K2BaRuO4 (I-4m2) by DFT (r2SCAN) -> net spin moment 0.2 Bohr magnetons per atom
Sc2VPt9 (P4/mmm) by DFT (r2SCAN) -> net spin moment 0.1 Bohr magnetons per atom
Cs4Mn3Cl10 (I4/mmm) by r²SCAN+U+rVV10 -> net spin moment 0.0 Bohr magnetons per atom
MnNi$_4$Pt$_5$ (Pmmm) by DFT (r2SCAN) -> net spin moment 0.1 Bohr magnetons per atom
Sc$_3$CoBi (P2$_1$/m) by DFT (r2SCAN) -> net spin moment 0.0 Bohr magnetons per atom
VSBr (P2$_1$/m) by r²SCAN+rVV10 -> net spin moment 0.7 Bohr magnetons per atom
PdAuF6 (P21/c) by DFT (r2SCAN) -> net spin moment 0.0 Bohr magnetons per atom
Sc$_2$Ti$_2$CBi$_2$ (I4/mmm) by DFT (r2SCAN) -> net spin moment 0.0 Bohr magnetons per atom
Ce3AuS6 (Cmc21) by DFT (r2SCAN) -> net spin moment 0.0 Bohr magnetons per atom
CrMnPd$_6$ (P4/mmm) by DFT (r2SCAN) -> net spin moment 0.0 Bohr magnetons per atom
AgBrF$_3$ (P1) by r²SCAN+rVV10 -> net spin moment 0.0 Bohr magnetons per atom
Mn$_3$SBr$_7$ (P3) by r²SCAN+U+rVV10 -> net spin moment 1.1 Bohr magnetons per atom